Relaxed structures from a DFT study of the aqueous cleavage of the Si-Si bond of SiF3-SiH2PH2 (a cluster model of phosphorus-doped silicon) by OH⁻; 3 further explicit waters

They can include metastable forms and fragments. Learned potentials proposed many of the starting structures.

The products' complex (3 F, 11 H, 4 O, 1 P and 2 Si atoms, charge -1, singlet), relaxed in B3LYP-D4 in a continuum of water:
21
pbc="F F F"
F -0.32 3.225 -1.967
Si -0.126 2.023 -0.862
F 0.512 1.023 -2.101
F -0.758 3.033 0.339
Si 1.262 -2.187 -0.529
P -0.845 -2.327 -1.36
O 1.312 1.938 -0.005
O -1.613 -0.05 1.954
O -1.397 0.96 -0.607
O 0.905 1.034 2.656
H 1.788 -3.497 -0.067
H 2.149 -1.66 -1.594
H -1.345 -3.173 -0.335
H -0.568 -3.374 -2.279
H 1.984 1.385 -0.431
H 1.245 -1.243 0.613
H -1.615 0.332 1.044
H 1.133 1.389 1.771
H -1.367 0.16 -1.161
H -2.356 0.377 2.406
H 0.02 0.632 2.513

An intermediate (3 F, 11 H, 4 O, 1 P and 2 Si atoms, charge -1, singlet), relaxed in B3LYP-D4 in a continuum of water:
21
pbc="F F F"
F -2.803 2.002 -0.212
Si -1.58 1.163 0.657
F -2.382 1.484 2.067
F -0.403 0.258 1.62
Si -1.957 -0.771 -0.624
P -0.375 -0.716 -2.271
O -0.442 2.279 0.194
O 2.255 1.863 0.588
O 1.229 -1.887 1.577
O 2.571 -0.653 -0.498
H -3.319 -0.862 -1.221
H -1.71 -2.045 0.107
H -0.909 0.404 -2.96
H -0.944 -1.692 -3.133
H 0.57 -1.159 1.627
H 2.519 1.787 1.517
H 0.495 2.088 0.435
H 0.722 -2.662 1.294
H 1.888 -0.661 -1.196
H 2.419 0.964 0.205
H 2.159 -1.182 0.228

An intermediate (3 F, 11 H, 4 O, 1 P and 2 Si atoms, charge -1, singlet), relaxed in B3LYP-D4 in a continuum of water:
21
pbc="F F F"
F -2.201 1.321 1.079
Si -2.793 -0.032 0.485
F -4.356 0.002 0.775
F -2.647 0.118 -1.098
Si 2.023 1.922 -0.243
P 1.499 0.975 1.819
O 0.04 0.415 -2.462
O -2.16 -1.348 1.073
O 0.89 -2.044 -1.621
O 0.265 -1.977 1.01
H 3.392 1.256 -0.339
H 2.523 3.298 0.184
H 0.382 1.772 2.18
H 2.383 1.545 2.777
H -0.883 0.513 -2.175
H 0.389 -2.724 -2.096
H -1.144 -1.607 1.043
H 0.559 -1.179 -1.978
H 0.564 0.993 -1.831
H 0.524 -2.024 0.049
H 0.751 -1.195 1.368

An intermediate (3 F, 11 H, 4 O, 1 P and 2 Si atoms, charge -1, singlet), relaxed in B3LYP-D4 in a continuum of water:
21
pbc="F F F"
F -0.725 -1.503 1.444
Si 0.333 -0.258 1.585
F -0.371 1.088 2.202
F 0.795 -0.762 3.137
Si 2.543 -0.3 0.822
P 3.54 1.711 1.223
O -2.654 1.029 -0.518
O -0.269 -1.142 -2.14
O -0.223 0.376 -0.079
O -2.751 -0.717 -2.33
H 2.643 -0.544 -0.641
H 3.358 -1.327 1.524
H 3.12 1.786 2.58
H 2.458 2.488 0.726
H -3.259 0.757 0.188
H -0.143 -2.08 -1.931
H -1.305 -1.012 -2.281
H -0.129 -0.268 -0.877
H -1.201 0.701 -0.157
H -2.767 0.316 -1.291
H -2.992 -0.339 -3.187
